DFT results

| Formula | Space group | Case | Method | Remark | Result |
|---|---|---|---|---|---|
| Cu2Sb-type MnAlGe | P4/nmm | Si substituting for Al, 1 in 8 | rev-vdW-DF2 | - | electronic density of states near the Fermi level (within about 0.4 eV) 0.620 states/eV per atom; spin polarization around the Fermi energy -25.24 %; net spin magnetization integrated over the cell 15.82 Bohr magnetons; maximum local spin moment 2.070 Bohr magnetons |
| TaNbMo10 | C2/m | - | r2SCAN | - | electronic density of states near the Fermi level (within about 0.4 eV) 0.520 states/eV per atom; VRH shear modulus G 118.8 GPa; Young's modulus E in the Hill approximation 309.4 GPa; E_mix (ref. TaMo5 and NbMo5, both P-3m1) -0.032 meV atom⁻¹; νH 0.302; longitudinal wave velocity of the polycrystalline aggregate 6.257 km/s |
| B3Os2 | P63/mmc | silver dopant on an osmium site, 1 in 16 | r2SCAN | - | electronic density of states near the Fermi level (within about 0.4 eV) 0.176 states/eV per atom |
| Nb3Ni | Pm-3n | - | HISS | - | electronic density of states near the Fermi level (within about 0.4 eV) 0.759 states/eV per atom |
| AgCMnSc2 | P4/mmm | neutral scandium vacancy, 30-atom cell | r2SCAN+rVV10 | not the ground state | electronic density of states near the Fermi level (within about 0.4 eV) 0.497 states/eV per atom; spin polarization around the Fermi energy -6.40 %; net spin magnetization integrated over the cell 17.69 Bohr magnetons; maximum local spin moment 3.231 Bohr magnetons |
| PRuZr | P31m | neutral phosphorus vacancy (next to 6 Ru and 3 Zr), 27-atom cell | rev-vdW-DF2 | - | electronic density of states near the Fermi level (within about 0.4 eV) 0.481 states/eV per atom |
| BiSb2Te4 | R-3m | neutral tellurium vacancy (6-fold site), 28-atom cell | vdW-DF2 | - | electronic density of states near the Fermi level (within about 0.4 eV) 0.224 states/eV per atom |
| NbW3Se6Te2 | P3m1 | - | HSE06 | - | electronic density of states near the Fermi level (within about 0.4 eV) 0.193 states/eV per atom |